With DFT (LDA), we obtain for rhombohedral CuAlSSe (R3m) a lowest zone-center optical phonon frequency (negative if imaginary) of 53.14 cm⁻¹.
Calculations on Sn2STe (P4/mmm) with DFT (r2SCAN) yield a lowest zone-center optical phonon frequency (negative if imaginary) of -132.9 cm⁻¹.
With DFT-PBEsol, we obtain for tetragonal KNi2Se2 (I4/mmm) a lowest zone-center optical phonon frequency (negative if imaginary) of 50.80 cm⁻¹.
Calculations on coesite (SiO2) (-4.5% biaxial strain in the (001) plane, other dimensions held) with MACE-MPA-0 (machine-learned potential) yield a lowest zone-center optical phonon frequency (negative if imaginary) of 83.01 cm⁻¹.
With PET-OMAD-S+D3(BJ) (machine-learned potential), we obtain for HgCdSe2 (P3m1) (+3% shear strain between [1-100] and [0001]) a lowest zone-center optical phonon frequency (negative if imaginary) of 18.75 cm⁻¹.
With PET-OMAD-S (machine-learned potential), we obtain for trigonal TiSi3C4 (P3m1) a lowest zone-center optical phonon frequency (negative if imaginary) of 123.8 cm⁻¹.
With DFT-PBE, we obtain for ReO3-type WO3 (+2% biaxial strain in the (110) plane) a lowest zone-center optical phonon frequency (negative if imaginary) of -373.6 cm⁻¹.
With DFT (r2SCAN), we obtain for tetragonal NaZnAs (P4/nmm) (+2.25% biaxial strain in the (001) plane) a lowest zone-center optical phonon frequency (negative if imaginary) of 65.87 cm⁻¹.
Calculations on tetragonal Fe2PtNi9 (P4/mmm) with MACE-MPA-0 (machine-learned potential) yield a lowest zone-center optical phonon frequency (negative if imaginary) of 91.31 cm⁻¹.
With DFT-PBE, we obtain for cubic PtTaRu2 (Fm-3m) a lowest zone-center optical phonon frequency (negative if imaginary) of 101.0 cm⁻¹.
Calculations on trigonal AlBN2 (P3m1) (-1.5% biaxial strain in the (0001) plane) with DFT-PBEsol yield a lowest zone-center optical phonon frequency (negative if imaginary) of 299.9 cm⁻¹ and an average high-frequency dielectric constant of 4.949.
Calculations on Ag3ClBr2 (P-3m1) with PBE+D4 yield a lowest zone-center optical phonon frequency (negative if imaginary) of 37.15 cm⁻¹.
Calculations on cubic MnRhNiGe (F-43m) with RPBE yield a lowest zone-center optical phonon frequency (negative if imaginary) of 141.9 cm⁻¹.
Calculations on orthorhombic NbMo (Imma) with DFT-PBE yield a lowest zone-center optical phonon frequency (negative if imaginary) of 180.8 cm⁻¹.
With DFT-PBEsol, we obtain for sulvanite Cu3NbSe4 (P-43m) a lowest zone-center optical phonon frequency (negative if imaginary) of 73.11 cm⁻¹, an average high-frequency dielectric constant of 7.819, a direction-averaged n(0) of 2.796 and an optical birefringence (extraordinary minus ordinary) of 0.000.
With PET-OMat-S (machine-learned potential), we obtain for monoclinic Pt2PdTiSi4 (Pm) a lowest zone-center optical phonon frequency (negative if imaginary) of 74.56 cm⁻¹.